Computed values

compound; system; functional; remark; mean ICOHP in the starting surface of the indium–phosphorus back bonds that remain intact, surface In subsequently bonded to 1 added Cl [eV]; final-state average ICOHP of the unbroken back bonds to P of surface In atoms having 1 added Cl neighbors [eV]
initially bare InP(110), after adsorbing 1.4 Cl per nm²; 1.47 nm² cell; r2SCAN+rVV10; from a provisional projection; -4.89; -4.26